{"formula": "Br4CaGa2", "sg": "C2/m", "xc": "r2SCAN+rVV10", "V/N [Å³/atom]": 29.4}
{"formula": "GeSeY", "sg": "I4/mmm", "xc": "r²SCAN", "hyperbolic bandwidth [eV]": 0.76, "average interband contribution to Im(ε) in the 800–2500 nm range": 11}
{"formula": "In9MgY2", "sg": "P4/mmm", "xc": "r²SCAN", "bare conduction-electron plasma energy Ep [eV]": 5.92, "smallest eigenvalue of the unscreened plasma frequency tensor [eV]": 5.77, "first (lowest) plasmon energy [eV]": 11.92, "plasmonic figure of merit −ε′/ε″ at 633 nm": 1.1, "solar energy absorption of an opaque layer [%]": 22, "visible light transmittance of a 10 nm film [%]": 16}
{"formula": "TlCu4F7", "sg": "Immm", "xc": "r2SCAN+U", "ρλ product along the least favorable axis [×10⁻¹⁶ Ω m²]": 866, "charge-current spin polarization Pj [%]": -100}
{"formula": "Cl6NaSrY", "sg": "P-31c", "xc": "r2SCAN+rVV10", "electron effective mass in the ab plane [m0]": 1.7, "electron effective mass along [001] [m0]": 4.4}
{"formula": "PuRbSe3Zn", "sg": "Cmcm", "xc": "r2SCAN+rVV10", "hole effective mass along the c axis [m0]": 0.43, "effective hole mass parallel to a [m0]": 2.5}
{"formula": "Cu2In3Y", "sg": "P6/mmm", "xc": "r²SCAN", "computed bandgap [eV]": 0.00}
{"formula": "Br8Ge2NaY", "sg": "P-1", "xc": "r2SCAN+rVV10", "electron density-of-states effective mass [m0]": 1.7, "conduction band effective density of states Nc at 300 K [cm⁻³]": 5.7e+19, "energy difference between the first and second conduction bands [eV]": 0.12, "mh* [m0]": 1.2, "hole density-of-states effective mass [m0]": 1.9, "Nv at 300 K [cm⁻³]": 6.5e+19}
{"formula": "Ca2Ir2P", "sg": "C2/c", "xc": "r²SCAN", "average QTAIM atomic volume of Ca [Å^3]": 13.6, "average QTAIM atomic volume of Ir [Å^3]": 26.4, "average QTAIM atomic volume of P [Å^3]": 19.0}
{"formula": "Cl12Cs4SbTl", "sg": "I41/amd", "xc": "r2SCAN+rVV10", "barycentre of the filled part of the Sb 5s band referenced to the valence band edge Ev [eV]": -11.03, "number of electrons in occupied 5p states per Sb atom": 2.2, "number of electrons in occupied 3p states per Cl atom": 5.5, "barycentre of the filled part of the Cl 3p band referenced to the valence band edge Ev [eV]": -1.67}
{"formula": "CaPd7Te2", "sg": "I4/mmm", "xc": "r²SCAN", "CIELAB lightness": 78, "CIE a*": -6, "CIE b*": 5, "CIELAB chroma C*": 7}
{"formula": "PuRb2SmTe4", "sg": "P2/m", "xc": "HSE", "remark": "4f levels left out", "computed bandgap [eV]": 1.92}
{"formula": "alpha-Zr", "sg": "P63/mmc", "xc": "r²SCAN", "interband imaginary permittivity ε″ at 3 eV": 16, "interband imaginary permittivity ε″ at 5 eV": 8.2}
{"formula": "Y2Pd5Pt", "sg": "Pbam", "xc": "r²SCAN", "number of electrons in occupied 4d states per Y atom": 2.0, "centroid of the occupied Y 4d PDOS (EF = 0) [eV]": -2.85, "number of electrons in occupied 4d states per Pd atom": 9.3, "centroid of the occupied Pd 4d PDOS (EF = 0) [eV]": -2.55, "number of electrons in occupied 5d states per Pt atom": 9.1, "centroid of the occupied Pt 5d PDOS (EF = 0) [eV]": -2.72}
{"formula": "A-type Pr2O3", "sg": "P-3m1", "xc": "r²SCAN", "average QTAIM atomic volume of Pr [Å^3]": 17.6, "average QTAIM atomic volume of O [Å^3]": 14.9}
{"formula": "Ba3NiO9RuSb", "sg": "P-3m1", "xc": "r2SCAN+U", "number of electrons in occupied 5s states per Sb atom": 0.7, "barycentre of the filled part of the Sb 5s band referenced to the valence band edge Ev [eV]": -8.29, "number of electrons in occupied 5p states per Sb atom": 1.1, "barycentre of the filled part of the Sb 5p band referenced to the valence band edge Ev [eV]": -4.93, "number of electrons in occupied 2p states per O atom": 5.1, "barycentre of the filled part of the O 2p band referenced to the valence band edge Ev [eV]": -2.77}